With GGA-PBEsol, we obtain for monoclinic BaBiO3 in C2/m a formation energy of -1.9 eV/atom.
Calculations on AuInSe2 in R3m with r²SCAN yield a formation energy of -0.2 eV/atom.
Calculations on Ba2TaNO3 in Cmcm with r²SCAN yield a formation energy of -2.8 eV/atom.
With MACE-MPA-0 (machine-learned potential), we obtain for AgMg4Zn in Cmmm a formation energy of -0.1 eV/atom.
With GGA-PBEsol, we obtain for FeGeN2 in P63/mmc a formation energy of 0.2 eV/atom.
With AM05, we obtain for Cd4ZnS4Se in R3m (remark: doubtful: it includes the strain energy of another functional's geometry) a formation energy of -0.6 eV/atom.
Calculations on CaBe2PAs in I4mm with HSE06 yield a formation energy of -0.7 eV/atom.
With rev-vdW-DF2, we obtain for AgAuCuZn in Pmmm a formation energy of -0.1 eV/atom.
With GGA-PBEsol, we obtain for YLaRu2Sn2 in P4mm a formation energy of -0.5 eV/atom.
With GGA-PBEsol, we obtain for YScAg in I4mm a formation energy of -0.2 eV/atom.
With r²SCAN, we obtain for CaIn2PbIBr5 in P1 a formation energy of -1.3 eV/atom.
Calculations on MgZrIrIn in F-43m with SCAN yield a formation energy of -0.7 eV/atom.